First-principles data

Task: estimate the DFT (r2SCAN) result for Li2Ga7 (space group Cm).
Answer: bulk modulus 54 GPa

Q: What does r2SCAN+rVV10 give for SbAs3Se6 (space group P-1, #2)?
A: The bulk modulus is 20 GPa.

Task: estimate the r2SCAN+rVV10 result for ordered In0.125Ga0.875Sb (space group F-43m, #216).
Answer: V/N 29.2 Å^3/atom

Q: What does r2SCAN+rVV10 give for the CsAgTe3(0 1 1) surface (space group C2/c, #15)?
A: The surface energy σ is 0.29 J m-2.

Q: What does DFT (PBEsol) give for CaY (space group R-3m, #166)?
A: The electron-phonon resistivity at 300 K along the direction of highest conductivity is 74.39 uOhm cm, the electrical resistivity anisotropy ratio (max/min) is 3.20, the resistivity due to phonon scattering at 77 K, calculated with Ziman's formula is 19.39 uOhm cm, the temperature coefficient of the phonon-limited resistivity at 300 K is 0.346 % per K, the Drude scattering time τ at 300 K is 12.5 fs and the DFT-PBEsol intraband plasma frequency is 2.01 eV.

Task: estimate the DFT (r2SCAN) result for La11Ru4Cd9 (space group Cmmm, #65).
Answer: a* − b* -4.6

Task: estimate the hybrid DFT (HSE06) result for Cs2Li2TiO4 (space group P-1, #2).
Answer: theoretical energy band gap 5.58 eV

Q: What does DFT (r2SCAN) give for the CaMnPF(1 0 2) surface (space group P4/nmm, #129)?
A: The ionization potential (IP) is 3.46 eV.